Calculated properties

| formula | space group | functional | result |
|---|---|---|---|
| Cr2IrTe6 | C2/m | HSE06 | theoretical band gap E_g 0.00 eV |
| Sn4Au3AgCa2 | P-4m2, no. 115 | r2SCAN | DOS(E_F) 0.35 per eV per atom |